DFT results

rev-vdW-DF2 gives *CH$_3$NHCH$_2$ → *CH$_3$NHCH + *H on the Co/Si-terminated CoSi$_2$(110) facet (remark: this method missed its lab check; the barrier may be too low, as DFT didn't follow the whole path) an E$_{TS}$ − E$_{IS}$, with the adsorbed reactant as initial state of 1.15 eV.
rev-vdW-DF2 predicts that the reaction Rh(C2H4)2(Cp)* → Rh(C2H4)2* + (Cp)* on Rh(211) precovered with 7.3 CO per nm² (slab area 1.78 × 10⁻¹⁴ cm² per cell) (remark: this method missed its lab check on clean surfaces' barriers; an adsorbate's ring lies on the surface, and has nearly left its metal; an adsorbed state may be short-lived; only an estimate, as no saddle converged; the top lies below the separated reactants or products) has an E$_{TS}$ − E$_{IS}$, with the adsorbed reactant as initial state of -0.09 eV.